Relaxed structures from a DFT study of interstitial H at the As core of the Lomer edge dislocation in GaAs (F-43m)

They can include metastable forms and reference structures, such as a clean host or a free molecule. Learned potentials proposed many of the starting structures, and made any amorphous part.

The defect in the dipole's cell (As280Ga280H, net moment 0.5 μB), relaxed in r2SCAN:
561
Lattice="19.9079 -20.1493 -2.0116 19.9108 20.1493 1.9971 0 0 16.0337" pbc="T T T"
As 30.526 -4.74 -0.208
Ga 19.957 -18.003 -0.006
As 22.05 -16.564 -0.01
As 18.084 -16.505 -0.004
Ga 20.448 -12.25 -0.009
Ga 24.44 -12.283 -0.011
Ga 16.549 -12.146 -0.006
Ga 12.633 -11.985 -0.005
As 26.515 -10.884 -0.013
As 18.535 -10.757 -0.007
As 22.459 -10.814 -0.01
As 10.616 -10.677 -0.003
As 14.639 -10.682 -0.006
Ga 8.626 -6.679 -0.001
Ga 12.6 -6.679 -0.006
Ga 16.503 -6.568 -0.007
Ga 20.374 -6.479 -0.008
Ga 24.389 -6.471 -0.007
Ga 28.546 -6.316 -0.022
Ga 32.507 -6.317 -0.023
As 10.615 -5.368 -0.003
As 6.722 -5.229 -0.001
As 14.506 -5.228 -0.005
As 18.358 -5.04 -0.007
As 22.319 -5.03 -0.009
As 26.359 -4.986 -0.008
As 34.692 -4.987 -0.01
Ga 9.394 -1.244 -0.004
Ga 11.827 -1.246 -0.002
Ga 5.554 -0.824 -0.002
Ga 15.671 -0.824 -0.005
Ga 1.548 -0.742 0
Ga 19.683 -0.742 -0.005
Ga 23.713 -0.698 -0.005
Ga 37.34 -0.698 -0.011
Ga 27.762 -0.613 0.009
Ga 33.292 -0.613 0.006
Ga 30.527 -3.429 1.897
As 19.555 -19.404 1.997
Ga 18.299 -15.094 2
Ga 22.264 -15.142 1.995
As 20.334 -13.672 1.996
As 24.351 -13.739 1.992
As 16.477 -13.522 1.998
Ga 18.537 -9.364 1.997
Ga 22.463 -9.369 1.995
Ga 26.515 -9.384 1.986
Ga 30.525 -9.388 1.988
Ga 10.615 -9.336 2.001
Ga 14.632 -9.337 1.998
As 8.606 -8.02 2.003
As 12.626 -8.02 1.999
As 16.582 -7.936 1.998
As 20.475 -7.903 1.996
As 24.467 -7.932 1.995
As 28.517 -7.861 1.97
Ga 10.609 -4.036 2.001
Ga 6.837 -3.868 2.004
Ga 14.386 -3.867 1.998
Ga 18.161 -3.628 1.997
Ga 22.132 -3.598 1.994
Ga 26.223 -3.521 1.985
Ga 34.83 -3.521 1.983
As 8.786 -2.52 1.999
As 12.437 -2.521 2.004
As 5.116 -2.217 2.002
As 16.11 -2.216 1.999
As 20.046 -2.148 1.998
As 24.054 -2.118 1.996
As 36.997 -2.118 1.99
As 28.22 -2.029 1.99
As 32.833 -2.029 1.987
Ga 8.187 1.908 2
Ga 13.037 1.906 2.001
Ga 4.06 2.098 2.003
Ga 17.169 2.096 2
Ga 21.183 2.145 2
Ga 25.115 2.212 2.006
Ga 35.939 2.213 1.998
Ga 28.795 2.668 1.988
Ga 32.259 2.669 1.986
As 10.614 3.105 1.999
As 6.245 3.465 1.999
As 14.984 3.461 2.001
As 19.089 3.582 2.001
As 23.058 3.642 2.003
As 26.772 3.926 1.997
As 34.282 3.927 1.993
As 30.527 4.27 1.994
Ga 8.606 7.723 1.998
Ga 12.628 7.723 1.998
Ga 16.7 7.864 2
Ga 20.694 7.896 2.001
Ga 24.593 8.002 1.998
Ga 28.511 8.164 1.996
As 10.617 9.248 1.996
As 14.627 9.264 1.998
As 18.682 9.332 2
As 22.607 9.39 1.999
As 26.504 9.466 1.998
Ga 24.637 13.58 1.998
Ga 16.755 13.678 2.002
Ga 20.767 13.669 2
As 18.822 15.118 1.997
As 22.782 15.107 1.997
Ga 19.952 -18.005 4.001
As 22.046 -16.566 3.998
As 18.075 -16.512 4.001
Ga 20.448 -12.25 4
Ga 24.441 -12.283 3.995
Ga 16.549 -12.146 4.002
Ga 12.632 -11.985 4.005
As 26.516 -10.881 3.99
As 18.535 -10.757 4.001
As 22.459 -10.814 3.998
As 10.616 -10.677 4.006
As 14.639 -10.682 4.002
Ga 8.626 -6.678 4.008
Ga 12.6 -6.678 4.002
Ga 16.505 -6.567 4.001
Ga 20.376 -6.479 4
Ga 24.387 -6.469 3.997
Ga 28.478 -6.381 3.982
Ga 32.574 -6.381 3.982
As 10.615 -5.368 4.005
As 6.721 -5.229 4.007
As 14.507 -5.228 4.003
As 18.36 -5.04 4.001
As 22.322 -5.029 4
As 26.361 -4.976 3.993
As 34.69 -4.977 3.991
As 30.526 -4.853 3.962
Ga 9.393 -1.244 4.004
Ga 11.827 -1.245 4.006
Ga 5.549 -0.825 4.006
Ga 15.675 -0.825 4.003
Ga 1.538 -0.744 4.008
Ga 19.692 -0.744 4.002
Ga 23.73 -0.701 4
Ga 37.322 -0.701 3.994
Ga 27.822 -0.636 3.993
Ga 33.232 -0.636 3.99
As 7.747 0.524 4.003
As 13.479 0.522 4.006
As 3.676 0.694 4.006
As 17.552 0.692 4.003
As 21.585 0.745 4.003
As 25.622 0.818 4.002
As 35.432 0.819 3.995
As 29.283 1.335 3.997
As 31.772 1.336 3.996
Ga 10.616 4.635 4.003
Ga 6.409 4.91 4.003
Ga 14.821 4.907 4.004
Ga 18.875 5.005 4.005
Ga 22.844 5.053 4.007
Ga 26.681 5.298 4.001
Ga 34.373 5.299 3.997
Ga 30.528 5.567 3.999
As 8.584 6.214 4.002
As 12.648 6.213 4.002
As 16.788 6.407 4.004
As 20.807 6.474 4.006
As 24.666 6.626 4.003
As 28.519 6.832 4.001
As 32.536 6.832 3.998
Ga 14.628 10.765 3.997
Ga 18.679 10.777 4.005
Ga 22.604 10.783 4.004
Ga 26.51 10.812 4.002
As 16.675 12.215 4.004
As 20.666 12.244 4.003
As 24.56 12.211 4.003
As 12.626 12.288 3.981
Ga 22.977 16.52 4.001
Ga 19.011 16.551 4.001
As 21.094 18 4
As 19.554 -19.404 6.005
Ga 18.298 -15.096 6.003
Ga 22.264 -15.142 6.001
As 20.333 -13.673 6.002
As 24.351 -13.739 5.998
As 16.476 -13.523 6.006
Ga 18.538 -9.364 6.005
Ga 22.463 -9.368 6.002
Ga 26.507 -9.394 5.997
Ga 10.615 -9.335 6.01
Ga 14.632 -9.337 6.006
As 8.606 -8.02 6.012
As 12.626 -8.02 6.007
As 16.582 -7.936 6.006
As 20.476 -7.902 6.004
As 24.469 -7.93 6.001
As 28.513 -7.876 5.992
Ga 10.609 -4.036 6.009
Ga 6.836 -3.867 6.012
Ga 14.387 -3.866 6.006
Ga 18.164 -3.628 6.005
Ga 22.137 -3.598 6.004
Ga 26.229 -3.527 6.001
Ga 34.824 -3.527 5.999
Ga 30.528 -3.376 5.976
As 8.786 -2.519 6.007
As 12.437 -2.52 6.012
As 5.114 -2.217 6.01
As 16.112 -2.216 6.007
As 20.051 -2.149 6.006
As 24.062 -2.119 6.005
As 36.988 -2.119 5.999
As 28.225 -2.027 6.003
As 32.827 -2.027 6.001
Ga 8.185 1.907 6.008
Ga 13.039 1.905 6.009
Ga 4.056 2.096 6.01
Ga 17.172 2.095 6.007
Ga 21.189 2.143 6.007
Ga 25.129 2.199 6.008
Ga 35.925 2.2 6
Ga 28.794 2.669 6.005
Ga 32.26 2.669 6.004
As 10.614 3.104 6.007
As 6.243 3.464 6.007
As 14.986 3.46 6.009
As 19.093 3.58 6.008
As 23.067 3.635 6.009
As 26.772 3.926 6.006
As 34.282 3.927 6.002
As 30.527 4.268 6.004
Ga 8.604 7.722 6.005
Ga 12.629 7.721 6.005
Ga 16.699 7.864 6.006
Ga 20.694 7.896 6.009
Ga 24.594 8.002 6.007
Ga 28.511 8.164 6.005
As 10.617 9.245 6.001
As 14.625 9.267 6.001
As 18.682 9.331 6.009
As 22.607 9.39 6.008
As 26.504 9.467 6.007
Ga 24.635 13.581 6.007
Ga 16.756 13.679 6.006
Ga 20.765 13.669 6.007
As 18.819 15.119 6.006
As 22.78 15.107 6.006
Ga 19.956 -18.003 8.008
As 22.049 -16.565 8.006
As 18.081 -16.507 8.007
Ga 20.447 -12.251 8.007
Ga 24.438 -12.286 8.003
Ga 16.549 -12.147 8.01
Ga 12.633 -11.985 8.013
As 26.513 -10.888 8
As 18.535 -10.757 8.009
As 22.458 -10.814 8.006
As 10.616 -10.678 8.014
As 14.639 -10.682 8.01
Ga 8.626 -6.678 8.016
Ga 12.6 -6.678 8.011
Ga 16.505 -6.567 8.01
Ga 20.376 -6.479 8.008
Ga 24.387 -6.471 8.007
Ga 28.477 -6.381 7.998
Ga 32.575 -6.381 7.997
As 10.615 -5.368 8.014
As 6.721 -5.228 8.016
As 14.507 -5.228 8.011
As 18.36 -5.04 8.01
As 22.323 -5.029 8.009
As 26.36 -4.979 8.008
As 34.691 -4.979 8.006
As 30.526 -4.856 7.982
Ga 9.393 -1.244 8.012
Ga 11.827 -1.245 8.014
Ga 5.549 -0.825 8.015
Ga 15.676 -0.825 8.011
Ga 1.537 -0.744 8.016
Ga 19.693 -0.744 8.011
Ga 23.732 -0.702 8.012
Ga 37.32 -0.702 8.005
Ga 27.823 -0.638 8.019
Ga 33.231 -0.637 8.016
As 7.747 0.524 8.011
As 13.479 0.522 8.014
As 3.676 0.693 8.014
As 17.553 0.692 8.012
As 21.586 0.744 8.011
As 25.623 0.817 8.013
As 35.43 0.818 8.006
As 29.283 1.334 8.012
As 31.772 1.335 8.011
Ga 10.616 4.634 8.01
Ga 6.408 4.909 8.011
Ga 14.822 4.907 8.012
Ga 18.875 5.005 8.011
Ga 22.845 5.051 8.011
Ga 26.681 5.297 8.011
Ga 34.373 5.298 8.007
Ga 30.528 5.565 8.01
As 8.584 6.212 8.009
As 12.648 6.212 8.009
As 16.788 6.406 8.01
As 20.808 6.473 8.012
As 24.666 6.625 8.011
As 28.519 6.83 8.009
As 32.535 6.831 8.006
Ga 10.618 10.748 8.007
Ga 14.635 10.754 8.007
Ga 18.679 10.778 8.012
Ga 22.604 10.784 8.012
Ga 26.509 10.812 8.011
As 16.674 12.217 8.011
As 20.665 12.244 8.011
As 24.559 12.212 8.011
As 12.63 12.273 8.003
Ga 22.974 16.52 8.01
Ga 19.005 16.551 8.011
As 21.089 18 8.009
As 19.564 -19.401 10.013
Ga 18.299 -15.095 10.012
Ga 22.265 -15.141 10.01
As 20.335 -13.672 10.011
As 24.352 -13.738 10.009
As 16.477 -13.523 10.015
Ga 18.537 -9.364 10.013
Ga 22.463 -9.369 10.01
Ga 26.506 -9.397 10.004
Ga 10.615 -9.336 10.018
Ga 14.632 -9.337 10.014
As 8.606 -8.02 10.02
As 12.626 -8.02 10.015
As 16.582 -7.936 10.014
As 20.475 -7.903 10.012
As 24.468 -7.931 10.011
As 28.508 -7.882 10.002
Ga 10.609 -4.036 10.018
Ga 6.837 -3.867 10.02
Ga 14.386 -3.867 10.015
Ga 18.162 -3.628 10.014
Ga 22.134 -3.598 10.015
Ga 26.227 -3.523 10.016
Ga 34.825 -3.523 10.014
Ga 30.527 -3.388 10.02
As 8.786 -2.519 10.015
As 12.437 -2.52 10.02
As 5.115 -2.217 10.019
As 16.111 -2.216 10.016
As 20.048 -2.149 10.015
As 24.057 -2.119 10.016
As 36.993 -2.119 10.01
As 28.219 -2.029 10.025
As 32.833 -2.029 10.023
Ga 8.186 1.907 10.016
Ga 13.038 1.906 10.017
Ga 4.059 2.098 10.018
Ga 17.17 2.096 10.015
Ga 21.185 2.145 10.014
Ga 25.118 2.207 10.015
Ga 35.936 2.208 10.007
Ga 28.794 2.665 10.024
Ga 32.261 2.665 10.023
As 10.614 3.104 10.015
As 6.245 3.465 10.015
As 14.984 3.461 10.017
As 19.09 3.581 10.016
As 23.061 3.64 10.014
As 26.772 3.924 10.014
As 34.282 3.926 10.01
As 30.527 4.266 10.015
Ga 8.603 7.718 10.014
Ga 12.63 7.718 10.014
Ga 16.702 7.861 10.014
Ga 20.694 7.896 10.016
Ga 24.593 8.002 10.015
Ga 28.511 8.164 10.013
As 10.617 9.242 10.012
As 14.628 9.26 10.011
As 18.683 9.331 10.017
As 22.607 9.389 10.015
As 26.504 9.466 10.014
Ga 24.635 13.581 10.015
Ga 16.757 13.677 10.016
Ga 20.765 13.669 10.016
As 18.819 15.119 10.016
As 22.78 15.108 10.014
Ga 19.958 -18.002 12.017
As 22.051 -16.564 12.015
As 18.083 -16.506 12.017
Ga 20.448 -12.25 12.016
Ga 24.441 -12.283 12.013
Ga 16.55 -12.146 12.018
Ga 12.633 -11.985 12.021
As 26.515 -10.882 12.014
As 18.535 -10.757 12.017
As 22.459 -10.814 12.015
As 10.616 -10.678 12.022
As 14.64 -10.682 12.018
Ga 8.626 -6.679 12.024
Ga 12.6 -6.679 12.019
Ga 16.504 -6.568 12.018
Ga 20.375 -6.48 12.016
Ga 24.389 -6.468 12.015
Ga 28.475 -6.394 12.013
Ga 32.578 -6.394 12.012
As 10.615 -5.368 12.022
As 6.722 -5.229 12.024
As 14.507 -5.228 12.02
As 18.358 -5.04 12.018
As 22.319 -5.03 12.019
As 26.357 -4.974 12.024
As 34.694 -4.975 12.022
As 30.526 -4.915 11.986
Ga 9.393 -1.244 12.021
Ga 11.827 -1.245 12.023
Ga 5.553 -0.825 12.023
Ga 15.671 -0.824 12.019
Ga 1.546 -0.743 12.024
Ga 19.684 -0.743 12.018
Ga 23.719 -0.696 12.017
Ga 37.333 -0.696 12.011
Ga 27.788 -0.634 12.042
Ga 33.267 -0.633 12.039
As 7.749 0.525 12.02
As 13.477 0.523 12.023
As 3.681 0.695 12.023
As 17.548 0.694 12.02
As 21.576 0.747 12.019
As 25.604 0.828 12.014
As 35.449 0.83 12.007
As 29.281 1.319 12.021
As 31.774 1.32 12.019
Ga 10.616 4.635 12.019
Ga 6.408 4.91 12.02
Ga 14.821 4.907 12.021
Ga 18.874 5.005 12.02
Ga 22.843 5.052 12.019
Ga 26.68 5.296 12.019
Ga 34.374 5.297 12.014
Ga 30.528 5.566 12.017
As 8.584 6.213 12.019
As 12.648 6.212 12.019
As 16.787 6.407 12.021
As 20.807 6.474 12.021
As 24.666 6.625 12.019
As 28.518 6.83 12.017
As 32.536 6.831 12.014
Ga 10.617 10.748 12.017
Ga 14.637 10.751 12.015
Ga 18.679 10.778 12.021
Ga 22.604 10.783 12.02
Ga 26.51 10.812 12.019
As 16.675 12.216 12.021
As 20.666 12.244 12.019
As 24.559 12.211 12.019
As 12.635 12.267 12.013
Ga 22.976 16.52 12.019
Ga 19.009 16.551 12.021
As 21.092 18 12.018
H 30.523 -1.824 12.318
Ga 30.527 -2.92 13.501
As 19.567 -19.4 14.022
Ga 18.299 -15.094 14.022
Ga 22.266 -15.141 14.019
As 20.335 -13.672 14.02
As 24.352 -13.738 14.018
As 16.478 -13.522 14.023
Ga 18.538 -9.364 14.022
Ga 22.464 -9.367 14.019
Ga 26.512 -9.388 14.02
Ga 30.525 -9.391 14.012
Ga 10.615 -9.336 14.026
Ga 14.632 -9.337 14.022
As 8.606 -8.02 14.028
As 12.626 -8.02 14.024
As 16.582 -7.936 14.023
As 20.475 -7.903 14.021
As 24.468 -7.93 14.02
As 28.512 -7.87 14.028
Ga 10.608 -4.037 14.026
Ga 6.84 -3.868 14.029
Ga 14.383 -3.868 14.023
Ga 18.152 -3.629 14.022
Ga 22.109 -3.598 14.022
Ga 26.165 -3.521 14.038
Ga 34.887 -3.521 14.036
As 8.787 -2.519 14.024
As 12.436 -2.52 14.029
As 5.122 -2.216 14.027
As 16.105 -2.215 14.024
As 20.032 -2.147 14.023
As 24.019 -2.115 14.023
As 37.031 -2.115 14.017
Ga 8.187 1.908 14.025
Ga 13.037 1.907 14.026
Ga 4.06 2.098 14.027
Ga 17.168 2.096 14.024
Ga 21.182 2.146 14.023
Ga 25.117 2.208 14.02
Ga 35.937 2.21 14.013
Ga 28.796 2.665 14.018
Ga 32.259 2.666 14.017
As 10.614 3.105 14.025
As 6.246 3.466 14.024
As 14.983 3.462 14.026
As 19.088 3.582 14.025
As 23.059 3.641 14.025
As 26.772 3.924 14.023
As 34.282 3.925 14.019
As 30.527 4.267 14.02
Ga 8.604 7.722 14.023
Ga 12.63 7.721 14.023
Ga 16.7 7.864 14.025
Ga 20.693 7.896 14.025
Ga 24.592 8.002 14.023
Ga 28.51 8.164 14.021
As 10.617 9.244 14.023
As 14.626 9.266 14.024
As 18.682 9.332 14.026
As 22.606 9.39 14.024
As 26.504 9.467 14.023
Ga 24.636 13.58 14.023
Ga 16.754 13.681 14.025
Ga 20.767 13.668 14.024
As 18.822 15.119 14.025
As 22.782 15.107 14.023
As 28.097 -2.005 14.056
As 32.955 -2.004 14.052
As 7.75 0.525 16.029
As 13.477 0.523 16.031
As 3.682 0.695 16.032
As 17.547 0.694 16.029
As 21.573 0.748 16.029
As 25.592 0.835 16.037
As 35.462 0.837 16.029
As 29.279 1.324 16.022
As 31.775 1.325 16.021
Ga 10.616 4.636 16.029
Ga 6.409 4.91 16.029
Ga 14.821 4.908 16.03
Ga 18.874 5.006 16.029
Ga 22.843 5.053 16.029
Ga 26.68 5.297 16.026
Ga 34.375 5.298 16.022
Ga 30.528 5.567 16.023
As 8.584 6.214 16.028
As 12.648 6.214 16.028
As 16.787 6.408 16.03
As 20.806 6.474 16.03
As 24.665 6.626 16.028
As 28.518 6.831 16.025
As 32.537 6.832 16.022
Ga 14.631 10.761 16.03
Ga 18.678 10.78 16.029
Ga 22.604 10.784 16.028
Ga 26.51 10.812 16.027
As 16.674 12.218 16.029
As 20.666 12.244 16.028
As 24.559 12.211 16.027
As 12.63 12.278 16.039
Ga 22.986 16.52 16.027
Ga 19.034 16.551 16.029
As 21.108 18.002 16.026
